First-principles data

Bi at the Te position in orthorhombic YAsTe (Pnma) (1 of 8 replaced) was studied in WC, where its theoretical ε(lowest unoccupied) − ε(highest occupied) equals 0.000 eV.
trigonal ordered Sn₀.₄₃₇₅Ge₀.₄₃₇₅Si₀.₁₂₅ (P3m1) was studied in BLYP, where its theoretical ε(lowest unoccupied) − ε(highest occupied) equals 0.000 eV.
Within DFT (PBEsol), I at the Te position (next to 4 Hg) in monoclinic ordered Hg₀.₇₅Zn₀.₂₅Se₀.₅Te₀.₅ (Pm) (1 of 8 replaced) is found to have a theoretical ε(lowest unoccupied) − ε(highest occupied) of 0.000 eV.
Within SCAN0, a neutral As vacancy (site 4 of 4) in InAl5As6 (R3) (24-atom cell) is found to have a theoretical ε(lowest unoccupied) − ε(highest occupied) of 0.000 eV and a largest local spin magnetic moment μ_spin of 0.089 Bohr magnetons.
Within r2SCAN0, As at the Te position (site 1 of 4) in triclinic ordered CdS₀.₁Se₀.₅Te₀.₄ (P1) (1 of 8 replaced) is found to have a theoretical ε(lowest unoccupied) − ε(highest occupied) of 0.000 eV.
Within hybrid DFT (HSE06), monoclinic ordered HgSe₀.₂Te₀.₈ (Cm) is found to have a theoretical ε(lowest unoccupied) − ε(highest occupied) of 0.063 eV.
Within hybrid DFT (HSE06), a neutral Mo vacancy (next to 3 S and 3 Se) in Mo2SSe2Te (P3m1) (24-atom cell) (remark: doubtful: the moment doesn't fit the electron count, so bands are partly filled on this k-mesh) is found to have a theoretical ε(lowest unoccupied) − ε(highest occupied) of 0.000 eV, a total magnetic moment per cell of 1.5 Bohr magnetons and a largest local spin magnetic moment μ_spin of 0.396 Bohr magnetons.
Within hybrid DFT (HSE06), trigonal Sn₅Ge₅Si₂ (P3m1) is found to have a theoretical ε(lowest unoccupied) − ε(highest occupied) of 0.124 eV.
Within vdW-DF2, Sn at the Ga position (next to 3 As and 1 Sb) in triclinic In₂GaAs₂Sb (P1) (1 of 6 replaced) is found to have a theoretical ε(lowest unoccupied) − ε(highest occupied) of 0.000 eV.
A neutral missing Zn atom (next to 3 Se and 1 Te) in rhombohedral ordered Cd₀.₆Zn₀.₄Se₀.₈Te₀.₂ (R3m) (calculated in a cell of 40 atoms) was studied in DFT (PBEsol), where its theoretical ε(lowest unoccupied) − ε(highest occupied) equals 0.000 eV.
tetragonal SrCu₂B₂O₆ (I4/mcm) was studied in hybrid DFT (HSE06) (remark: not the ground state), where its theoretical ε(lowest unoccupied) − ε(highest occupied) equals 3.360 eV and its largest local spin magnetic moment μ_spin equals 0.708 Bohr magnetons.
Within r2SCAN+rVV10, Pb at the Al position in 413 MAX phase Ti₄AlN₃ (x_Pb = 12.5%) is found to have a theoretical ε(lowest unoccupied) − ε(highest occupied) of 0.000 eV.
A neutral In antisite on the Sb site (site 1 of 2) in tetragonal ordered In₀.₈Ga₀.₂As₀.₄Sb₀.₆ (I4̄m2) (calculated in a cell of 30 atoms) was studied in hybrid DFT (HSE06), where its theoretical ε(lowest unoccupied) − ε(highest occupied) equals 0.000 eV.
A neutral As antisite on the Sb site (site 1 of 4) in monoclinic ordered InP₀.₃₇₅As₀.₁₂₅Sb₀.₅ (Pm) (calculated in a cell of 32 atoms) was studied in DFT (r2SCAN), where its theoretical ε(lowest unoccupied) − ε(highest occupied) equals 0.000 eV.
Within DFT (LDA), the neutral Sb self-interstitial in tetragonal ordered InP₀.₂₅As₀.₅Sb₀.₂₅ (P4̄m2) (calculated in a cell of 32 atoms) is found to have a theoretical ε(lowest unoccupied) − ε(highest occupied) of 0.000 eV.
P substituting for Se in In2SeS (P-6m2) (12.5% P) was studied in PBEsol+D3(BJ), where its theoretical ε(lowest unoccupied) − ε(highest occupied) equals 0.000 eV.
Within DFT (PBEsol), As at the O position (site 3 of 3) in monoclinic ZrSi₂O₆ (C2/c) (1 of 24 replaced) is found to have a theoretical ε(lowest unoccupied) − ε(highest occupied) of 0.905 eV.
K at the Rb position in tetragonal CsRbOsO₄ (I4̄) (1 of 4 replaced) was studied in SG4, where its theoretical ε(lowest unoccupied) − ε(highest occupied) equals 1.311 eV.
Within HSE06+D3(BJ), Ta substituting for In in β-InSe (P63/mmc) (1 in 16) is found to have a theoretical ε(lowest unoccupied) − ε(highest occupied) of 0.604 eV, a total magnetic moment per cell of 2 Bohr magnetons and a largest local spin magnetic moment μ_spin of 1.086 Bohr magnetons.
Within PBE0, a neutral As antisite on the Ga site (site 1 of 3) in orthorhombic ordered In₀.₅Ga₀.₅As₀.₅Sb₀.₅ (Pmm2) (calculated in a cell of 24 atoms) is found to have a theoretical ε(lowest unoccupied) − ε(highest occupied) of 0.000 eV.
Within DFT (PBEsol), I at the Te position (next to 1 Pd, 2 Pt and 1 Se) in monoclinic PtPdTe₂Se₂ (Pc) (1 of 8 replaced) is found to have a theoretical ε(lowest unoccupied) − ε(highest occupied) of 0.000 eV.
Ge at the As position (site 3 of 4) in trigonal In₂AlPAs₂ (P3m1) (1 of 16 replaced) was studied in TPSSh, where its theoretical ε(lowest unoccupied) − ε(highest occupied) equals 0.000 eV.
Within DD-PBE0, Se substituting for Cl in K3YCl6 (R-3) (1 in 24) is found to have a theoretical ε(lowest unoccupied) − ε(highest occupied) of 4.096 eV, a total magnetic moment per cell of 1 Bohr magnetons and a largest local spin magnetic moment μ_spin of 0.533 Bohr magnetons.
monoclinic YSb₇ (Pm) (two solute atoms far from each other) was studied in hybrid DFT (HSE06), where its theoretical ε(lowest unoccupied) − ε(highest occupied) equals 0.000 eV.
Within DFT (LDA), Ga at the Zn position (site 2 of 4) in trigonal ordered Cd₀.₁₂₅Hg₀.₃₇₅Zn₀.₅S (P3m1) (1 of 12 replaced) is found to have a theoretical ε(lowest unoccupied) − ε(highest occupied) of 0.000 eV.
Al at the Hg position (next to 2 Se and 2 Te) in triclinic ordered Cd₀.₆Hg₀.₄Se₀.₈Te₀.₂ (P1) (1 of 6 replaced) was studied in vdW-DF, where its theoretical ε(lowest unoccupied) − ε(highest occupied) equals 0.000 eV.
trigonal BeHg₂Te₃ (P3m1) was studied in r2SCAN+D3(BJ)-ATM, where its theoretical ε(lowest unoccupied) − ε(highest occupied) equals 0.128 eV.
Within DD-r2SCANH, Sn at the Cu position in orthorhombic copper(I) dicyanamide (Cmcm) (1 of 6 replaced) is found to have a theoretical ε(lowest unoccupied) − ε(highest occupied) of 0.000 eV.
As substituting for Se (8-fold site) in ZrSe2 (P4/nmm) (1 in 16) was studied in DFT (LDA), where its theoretical ε(lowest unoccupied) − ε(highest occupied) equals 0.000 eV.
Si at the Al position (next to 3 As and 1 Sb) in monoclinic In₄Al₃As₄Sb₃ (Cm) (1 of 9 replaced) was studied in DFT (r2SCAN), where its theoretical ε(lowest unoccupied) − ε(highest occupied) equals 0.000 eV.
Within hybrid DFT (HSE06), a neutral missing P atom (site 1 of 2) in trigonal Ga₅AlP₂As₄ (P3m1) (calculated in a cell of 36 atoms) is found to have a theoretical ε(lowest unoccupied) − ε(highest occupied) of 0.000 eV and a largest local spin magnetic moment μ_spin of 0.123 Bohr magnetons.
Within hybrid DFT (HSE06), V substituting for Mo in MgMoN2 (P63/mmc) (1 in 8) is found to have a theoretical ε(lowest unoccupied) − ε(highest occupied) of 0.000 eV.